2H-MoTe2, Sr_Mo defect; r2SCAN+rVV10 (remark: this charge state isn't settled); shortest Sr–Te bond length, q = 0 2.99 Å; Sr dopant offset from the lattice site at q = 0 0.08 Å; shortest Sr–Te bond length, q = -1 3.01 Å; Sr dopant offset from the lattice site at q = -1 0.05 Å